Computed values

r²SCAN with HSE06 band edges gives tantalum incorporated on the zinc sublattice (Ta_Zn) in zinc-blende ZnS (at the chemical-potential limit giving the lowest formation energy, Δμ(Ta) = -0.25 eV, Δμ(Zn) = -0.12 eV (elemental references)) (remark: not checked against measurements) a defect formation enthalpy with the Fermi energy at midgap of 2.18 eV.
hybrid DFT (HSE06) predicts that interstitial W in Ge4Se3S (P-1) (an ordered alloy, with the pure elements as reservoirs) (remark: a lower state may be missing; a hybrid suits this metal reservoir poorly; not checked against measurements) has a defect formation enthalpy with the Fermi energy at midgap of 3.19 eV, a thermodynamically stable charge state at EF = E_VBM + Eg/2 of 0.00 e, a defect formation energy at the valence band maximum (q = +4) of 1.22 eV, a defect formation energy at the valence band maximum (q = +3) of 1.48 eV, a defect formation energy at the valence band maximum (q = +2) of 1.88 eV and a defect formation energy at the valence band maximum (q = +1) of 2.49 eV.
hybrid DFT (HSE06) predicts that palladium incorporated on the boron sublattice (Pd_B) in cubic boron nitride (each chemical potential set to the energy per atom of the pure element) (remark: a hybrid suits this metal reservoir poorly; not checked against measurements) has a defect formation enthalpy with the Fermi energy at midgap of 11.82 eV, a thermodynamically stable charge state at EF = E_VBM + Eg/2 of 0.00 e, a defect formation energy at the valence band maximum (q = +2) of 10.25 eV, a defect formation energy at the valence band maximum (q = +1) of 10.56 eV, a defect formation energy at the valence band maximum (q = 0) of 11.82 eV and a defect formation energy at the valence band maximum (q = -1) of 15.07 eV.
r²SCAN with HSE06 band edges gives hafnium incorporated on the gallium sublattice (Hf_Ga) in Ga3AlP4 (P-43m) (chemically ordered alloy, elemental reservoirs (Δμi = 0 for all species)) (remark: not checked against measurements) a defect formation enthalpy with the Fermi energy at midgap of 0.55 eV and a thermodynamically stable charge state at EF = E_VBM + Eg/2 of 1 e.
rev-vdW-DF2 with HSE06 band edges gives an interstitial lithium atom (Li_i) in wurtzite cadmium sulfide (P63mc) (each chemical potential set to the energy per atom of the pure element) (remark: a lower state may be missing; not checked against measurements) a defect formation enthalpy with the Fermi energy at midgap of -1.48 eV and a thermodynamically stable charge state at EF = E_VBM + Eg/2 of 1 e.
rev-vdW-DF2 with HSE06 band edges gives an interstitial manganese atom (Mn_i) in B20 ruthenium monosilicide (each chemical potential set to the energy per atom of the pure element) (remark: an unsure finite-size correction; a lower state may be missing; not checked against measurements) a defect formation enthalpy with the Fermi energy at midgap of 4.07 eV and a thermodynamically stable charge state at EF = E_VBM + Eg/2 of 1 e.
r²SCAN with HSE06 band edges predicts that iridium incorporated on the magnesium sublattice (Ir_Mg) in MgZn3Se4 (P-43m) (chemically ordered alloy, elemental reservoirs (Δμi = 0 for all species)) (remark: not checked against measurements) has a defect formation enthalpy with the Fermi energy at midgap of 4.70 eV and a thermodynamically stable charge state at EF = E_VBM + Eg/2 of 0.00 e.
hybrid DFT (HSE06) gives lithium incorporated on the molybdenum sublattice (Li_Mo) in 3R-molybdenum disulfide (R3m) (each chemical potential set to the energy per atom of the pure element) (remark: a hybrid suits this metal reservoir poorly; not checked against measurements) a defect formation enthalpy with the Fermi energy at midgap of 4.53 eV, a thermodynamically stable charge state at EF = E_VBM + Eg/2 of -1 e, a defect formation energy at the valence band maximum (q = 0) of 5.07 eV, a defect formation energy at the valence band maximum (q = -1) of 5.18 eV, a defect formation energy at the valence band maximum (q = -2) of 5.91 eV and a defect formation energy at the valence band maximum (q = -3) of 7.14 eV.